Simulation summary

Calculations on La2Cu2O2TeSe (#99) with GW (G0W0@r²SCAN) yield a quasiparticle residue at the top of the valence band of 0.75 and a quasi-particle pole strength at the conduction band bottom of 0.79.
Calculations on Zr4AuC3 (#194) with DFT-r2SCAN yield a reflectivity (450 nm) of 42 %, a reflectivity (550 nm) of 43 %, a reflectivity (633 nm) of 51 % and a reflectivity (650 nm) of 51 %.
Calculations on CaCuCmO3Cl (P4/nmm) with r²SCAN+U yield an absolute value of the nuclear quadrupole coupling constant of copper of 41.7 MHz, a position of the highest-frequency peak in the copper NQR spectrum of 20.8 MHz, a zz component of the Cl electric-field-gradient tensor in its principal axis system of 0.24 ×10²¹ V/m², a chlorine electric field gradient (EFG) asymmetry parameter of 0.01, an absolute value of the nuclear quadrupole coupling constant of chlorine of 0.472 MHz and a position of the highest-frequency peak in the chlorine NQR spectrum of 0.236 MHz.
With DFT-r2SCAN, we obtain for Mn2VSe4 (C2/m) (remark: metallic, and in good metals electrons carry most of the heat) a K/G of 2.27, a vl of 4.41 km s⁻¹, a transverse sound velocity of 2.32 km s⁻¹, an average sound velocity of 2.60 km s⁻¹, a ΘD of 283 K and a glass limit of κ_lat of 0.67 W/m-K.
With DFT-r2SCAN, we obtain for Zr3NiPd2Zn3 (P-62m) a Zr 4d partial density of states at the Fermi level per eV per Zr atom of 1.24, a Ni 3d partial density of states at the Fermi level per eV per Ni atom of 0.45, a Pd 4d partial density of states at the Fermi level per eV per Pd atom of 0.16 and a Zn 3d partial density of states at the Fermi level per eV per Zn atom of 0.014.
Calculations on ScPd15Zn4 (P4/mmm) with DFT-r2SCAN yield an ωp of 4.16 eV, an rms electron group velocity at EF of 3.20 ×10⁵ m/s, a ρ0 × λ of 11.1 ×10⁻¹⁶ Ω m², a min. plasma freq. of 3.47 eV, a highest plasma frequency ωp in any direction of 4.46 eV and a resistivity–mean free path product along the best axis of 9.91 ×10⁻¹⁶ Ω m².
Calculations on Na2CdGeSe4 (#5) with r²SCAN+rVV10 yield a valence-band separation Ev1 − Ev2 of 0.14 eV.
With r²SCAN+rVV10, we obtain for Na3AmBr6 (#146) an effective density of states in the valence band at 300 K of 2.7e+20 cm⁻³, an E(VB) − E(VB−1) in the spin channel of the valence-band maximum of 0.00 eV and an absolute energy difference between the majority- and minority-spin VBMs of 1.05 eV.